RuAl (Pm-3m), randomly placed Ni atoms on Ru sites, 11.8 per 100 lattice sites, or 24% of the Ru sites, atoms at rest, averaged over directions by r²SCAN + Kubo-Greenwood on PBEsol geometries => ρ0 27.0 micro-ohm cm, specific residual resistivity of the defects ρ0/c 2.3 μΩ cm per % of sites
a-Si3N4 with F and NH (rearranged) plus 0.9 adsorbed HF per nm², removal of one surface atom as NH3(g), 1.16 nm² surface cell by RPBE//r²SCAN+rVV10 (remark: not checked against measurements; a rebuilt layer, which a real surface needn't reach; an upper bound; one patch of a glass that a learned potential made) => ΔE_rem (minimum over sites found, any ligands supplied by the surface) 4.08 eV
pre-reaction complex of the gas-phase protolysis PtF6 + PH3 → Pt(PH2)F5 + HF, triplet electronic state by PW6B95-D3(BJ)//ωB97X-D3(BJ) (remark: not checked against measurements; a run didn't converge; strong spin-orbit coupling is left out) => enthalpy at 298 K with respect to the infinitely separated reactants -176.1 kJ mol⁻¹
α-cristobalite SiO2(101) with 4.9 single silanols per nm², C atom (in C5H7NiO2; bonded to O and 2 C; one of 2 alike) of the adsorbed product of the step O-H* + Ni(acac)2 → O-Ni(acac)* + Hacac, coverage 0.61 per nm² by HSE06 ΔSCF on r²SCAN+rVV10 geometries (remark: its lab check passed, but had no case like this; the product may have lower forms) => EB(C 1s) (adsorbate-free surface E_vac = 0, calibrated to one experimental line) 292.98 eV
oxygen-deficient tetragonal HfO2 (P42/nmc), 3.12% of O sites vacant with no charge compensation, epitaxially constrained to the polar phase's -2% biaxially strained (001) plane, in its own most stable orientation, Hf32O62 cell by DFT (PBEsol) (remark: the same calculation in r2SCAN+rVV10 missed its lab check) => energy referenced to the polar Pca21 film 61.8 meV per formula unit
Ti(NMe2)4 adsorbed on Ge(100)-(2×1), with one H on each dimer atom, non-dissociative adsorption, θ = 0.78 nm⁻² by r²SCAN+rVV10 => minimum nonbonded Ti(ads)···H(surf) distance 3.12 angstrom, largest Ti-N bond length change upon adsorption 0.014 angstrom
dissociation step SiH3CH3(ad) → CH3(ad) + SiH3(ad) on Co/Si-terminated CoSi(100) precovered with 13.7 × 10¹⁴ Si atoms/cm², surface cell area 1.17 nm² by harmonic transition-state theory on optB88-vdW//rev-vdW-DF2 (remark: the same calculation in rev-vdW-DF2 missed its lab check on clean surfaces' barriers) => log10 of the rate constant of the forward reaction in s⁻¹ at 200 °C -8.1, log10 of the rate constant of the forward reaction in s⁻¹ at 300 °C -4.8, log10 of the rate constant of the forward reaction in s⁻¹ at 400 °C -2.4, base-10 logarithm of the per-site reverse rate constant in s⁻¹ at 300 °C and unit coverages -13.6, log₁₀ of the surface reaction probability per collision from the gas phase at 300 °C -16.0
amorphous form of Ga2O3, Ga atom (neighbours O at 1.85, 1.87 and 1.87 Å; H at 1.60 Å; nearest metal Ga at 3.08 Å; 1.6 Å from the defect) at an O vacancy holding two H (charge 0; as two H on metals; the missing O was bonded to 3 Ga; nearest metals Ga at 1.7 Å, Ga at 2.1 Å, Ga at 2.9 Å, Ga at 3.2 Å and Ga at 3.5 Å) by r²SCAN ΔSCF (remark: not checked against measurements; a learned potential made the glass) => Ga 2p core-level shift (CLS) from the mean Ga binding energy in the pristine film 0.45 eV
the reaction H2* → 2 H* on Rh(211) precovered with 2.2 (Cp) per nm², 1.78 nm² cell by rev-vdW-DF2 (remark: this method missed its lab check on clean surfaces' barriers; the layer rearranges into a higher form than its reference, and a lower one may exist; it may split as it lands) => Ea from the adsorbed reactant 0.19 eV
clean hexagonal La2O3(0001), surface O atom (bonded to N of the adsorbate; 2.7 Å above the adsorbate-free surface's top heavy atom) beside reacted NF3 (split into NO (with O from the slab, on La and O) and 3 × F (on La)), 0.83 nm⁻² coverage by r²SCAN ΔSCF on r²SCAN+rVV10 geometries (remark: its lab check passed, but had no case like this; the substrate's O line converged slowly; other products may be lower; a little less sure, as it converged slowly) => ΔEB(O 1s) relative to the substrate line 4.25 eV, relaxation contribution to the O 1s chemical shift with respect to the substrate peak 0.75 eV
Sr5Zr4O13 (Ruddlesden-Popper), stress-free crystal, space group 36 (Cmc21), undistorted RP cell directions, a no longer than b by r²SCAN+rVV10 (remark: not checked against measurements) => mean octahedron–anion–octahedron bond angle 156.4 degrees, maximum deviation of the cell angles from 90° 0.2 degrees
SiF3–OSi(OH)3 + H2O (aqueous Si–O cleavage, SiO2 cluster model), 6 additional explicit water molecules, pure water, associative mechanism by PBE0-D3(BJ)/SMD//B3LYP-D4 (remark: this method missed its lab check; in ωB97M-V/SMD it lies below a neighboring minimum, so is no barrier from that side) => ΔG(separated reactants → TS2) at 25 °C (H transfer) -13.3 kJ mol⁻¹
the reactant complex of the gas-phase protolysis Mo(OH)2F4 + H2O → Mo(OH)3F3 + HF, singlet by PBE0-D3(BJ)//ωB97X-D3(BJ) (remark: not checked against measurements) => enthalpy at 298 K with respect to the infinitely separated reactants -48.6 kJ mol⁻¹
uncovered (110) surface of GeO2 with the rutile structure, ordered monolayer of C6H6O (R-OH → RO* + H*, R = phenyl, H* on a surface anion), molecules packed at 4.2 per nm², 3 to a cell by rev-vdW-DF2 (remark: sensitive to the slab's thickness; protons moved, so the layer isn't quite the equation's product) => avg. no. of bonds to substrate 1 per molecule, mean d(O_mol–Ge_surf) 1.99 angstrom
otherwise clean Si0.5Ge0.5(001)-2×1, strained to the lattice of Si (−2.0%), reaction SH* → S* + H* (decomposition of an adsorbed fragment; the group's H moves to a surface Si atom that is two bonds from its site) at the two atoms of one dimer (Si-SH and Si-H), 2.36 nm² cell by HSE06-D3(BJ)//r²SCAN+rVV10 (remark: r2SCAN+rVV10 missed its lab check on barriers; one random arrangement of the alloy; the reference surface relaxed to a lower form) => forward activation energy 0.81 eV, reverse barrier 0.47 eV
reaction Ir(C2H4)2(acac)* → Ir(CH3C(O)CC(CH3)O)(C2H4)2* + H* on Ir(111) precovered with 2.5 acac per nm², 1.61 nm² cell, acac: acetylacetonate by RPBE//rev-vdW-DF2 (remark: the barrier may be far too high, as the path may not begin at the reactant's lowest pose; any barrier to entering the layer is left out) => ETS relative to the gas-phase reactant 4.97 eV